Calculated properties

tetragonal Ti₅CuSb₂ [#140] by r2SCAN+rVV10 → highest plasma frequency 3.15 eV, ratio of the highest to the middle plasma frequency 1.6
Pr2Ru3Rh3B4 [P6/mmm] by r2SCAN+rVV10 → highest plasma frequency 5.29 eV, ratio of the highest to the middle plasma frequency 2.2
orthorhombic Sc₃ZrC₃ [#38] by r2SCAN+rVV10 → highest plasma frequency 2.49 eV, ratio of the highest to the middle plasma frequency 1.0
monoclinic NbW₂Te₃ [#11] by r2SCAN+rVV10 → highest plasma frequency 2.49 eV, ratio of the highest to the middle plasma frequency 2.0
hexagonal YHg₂ [#191] by r2SCAN+rVV10 → highest plasma frequency 6.65 eV, ratio of the highest to the middle plasma frequency 1.5
hexagonal La₃TiSb₅ [#193] by r2SCAN+rVV10 → highest plasma frequency 4.53 eV, ratio of the highest to the middle plasma frequency 2.3
orthorhombic ordered Sr₀.₅Ca₀.₅PdN [#47] by r2SCAN+rVV10 → highest plasma frequency 7.90 eV, ratio of the highest to the middle plasma frequency 6.1
hexagonal ZrRuSi [#189] by r2SCAN+rVV10 → highest plasma frequency 6.39 eV, ratio of the highest to the middle plasma frequency 3.0
orthorhombic YRh₃Si₂ [#66] by r2SCAN+rVV10 → highest plasma frequency 4.11 eV, ratio of the highest to the middle plasma frequency 1.8